First-principles data

We ran PBEsol on In on the Ag site (10-fold site) in triclinic SrAg8Ga4 (P-1) (1 out of 16) and found that its density of states within about 0.4 eV of the Fermi energy is 0.305 states/eV per atom.
We ran LDA on I on the Se site in cubic Cu3PSe4 (P-43m) (1 out of 16) and found that its density of states within about 0.4 eV of the Fermi energy is 0.400 states/eV per atom.
We ran r2SCAN+SOC on Sc on the Y site (14-fold site) in rhombohedral MgY4Zn2Al (R-3m) (1 out of 16) and found that its density of states within about 0.4 eV of the Fermi energy is 0.760 states/eV per atom.
We ran BEEF-vdW on Te on the Se site (site 2 of 2) in monoclinic Ba4Se2IBr (P2/m) (1 out of 8) and found that its density of states within about 0.4 eV of the Fermi energy is 0.485 states/eV per atom.
When monoclinic Mn6Fe6Co2Ni (Cm) is calculated with PBEsol, the density of states within about 0.4 eV of the Fermi energy is 1.494 states/eV per atom and the mixing enthalpy with respect to R3m Mn2Fe2Ni and R3m Mn2Fe2Co is 3.235 meV atom⁻¹.
We ran vdW-DF3-opt2 on neutral Zn on the Bi site in tetragonal Pd6ZnBi (P4/mmm) (cell size N_atoms = 32) and found that its density of states within about 0.4 eV of the Fermi energy is 0.784 states/eV per atom.
We ran PBEsol on Ag2FeSnSeS3 (Pmn21) (remark: not the ground state) and found that its density of states within about 0.4 eV of the Fermi energy is 0.363 states/eV per atom, its spin polarization near EF is -65.98 %, its largest single-site spin moment (m_max) is 3.114 μ_B and its mixing enthalpy with respect to Pmn21 Ag2FeSnSe4 and Pmn21 Ag2FeSnS4 is 3.189 meV atom⁻¹.
We ran EV93 on tetragonal MgSc3Ir2 (P4/mmm) and found that its density of states within about 0.4 eV of the Fermi energy is 0.530 states/eV per atom.
We ran PBEsol on Sr on the La site (10-fold site) in rhombohedral La3Pt2 (R-3) (1 out of 18) and found that its density of states within about 0.4 eV of the Fermi energy is 0.927 states/eV per atom.
When a neutral vacancy on the N sublattice (next to 5 Hf and 1 Nb) in tetragonal Hf4NbN5 (I4/m) (cell size N_atoms = 30) is calculated with HSE06, the density of states within about 0.4 eV of the Fermi energy is 0.239 states/eV per atom.
When Cd on the Ga site in trigonal Ta10Ga6N (P-31m) (1 out of 12) is calculated with r2SCAN+SOC (remark: doubtful: the average over energy may be far from the value at the Fermi level itself, and can even change the other way), the density of states within about 0.4 eV of the Fermi energy is 0.404 states/eV per atom.
When a neutral F vacancy (next to 2 Ca) in Cs4CaF5 (I4/m) (30-atom cell) is calculated with HSE06, the density of states within about 0.4 eV of the Fermi energy is 0.189 states/eV per atom.
We ran PBEsol on Hf2Fe12P7 (P-6) and found that its density of states within about 0.4 eV of the Fermi energy is 0.788 states/eV per atom, its spin polarization near EF is 5.24 % and its largest single-site spin moment (m_max) is 0.603 μ_B.
We ran r2SCAN on Co on the Ni site (site 1 of 4) in rhombohedral NiFe (R3m) (6.25% Co-doped) and found that its density of states within about 0.4 eV of the Fermi energy is 0.847 states/eV per atom, its spin polarization near EF is -67.01 %, its cell spin magnetic moment is 57.4 μ_B and its largest single-site spin moment (m_max) is 2.923 μ_B.
We ran BEEF-vdW on a neutral vacancy on the Au sublattice (7-fold site) in orthorhombic BaCa2Au2 (Cmc21) (cell size N_atoms = 30) and found that its density of states within about 0.4 eV of the Fermi energy is 0.752 states/eV per atom.
We ran rev-vdW-DF2 on Y on the Nb site in A15 Nb3Te (1 out of 24) and found that its density of states within about 0.4 eV of the Fermi energy is 0.544 states/eV per atom.
When the neutral Ge self-interstitial in trigonal V10Ge7 (P-31m) (cell size N_atoms = 34) is calculated with PBEsol, the density of states within about 0.4 eV of the Fermi energy is 0.828 states/eV per atom.
We ran WC on Mg2La3In4 (C2/m) and found that its density of states within about 0.4 eV of the Fermi energy is 0.683 states/eV per atom.
We ran optB88-vdW on a neutral Ni vacancy in ZrNiInSe3 (Cmcm) (36-atom cell) and found that its density of states within about 0.4 eV of the Fermi energy is 0.559 states/eV per atom.
When trigonal Ag2Cu7 (P-31m) is calculated with HSE12s, the density of states within about 0.4 eV of the Fermi energy is 0.259 states/eV per atom.
We ran r2SCAN+D3(BJ) on Ta on the Hf site in trigonal Hf3AuCu2Zn3 (P31m) (1 out of 9) and found that its density of states within about 0.4 eV of the Fermi energy is 0.514 states/eV per atom.
We ran LDA on monoclinic Sn2Si4C3Ge3 (Pm) (remark: doubtful) and found that its density of states within about 0.4 eV of the Fermi energy is 0.231 states/eV per atom.
When Co on the Pt site (next to 8 Al and 4 Pt) in tetragonal MnPt3Al2 (P4/mmm) (1 out of 12) is calculated with r2SCAN, the density of states within about 0.4 eV of the Fermi energy is 0.302 states/eV per atom, the spin polarization near EF is 6.30 %, the cell spin magnetic moment is 1.313 μ_B and the largest single-site spin moment (m_max) is 4.242 μ_B.
We ran BEEF-vdW on monoclinic Ca3Mg7Zn2 (C2/m) and found that its density of states within about 0.4 eV of the Fermi energy is 0.599 states/eV per atom.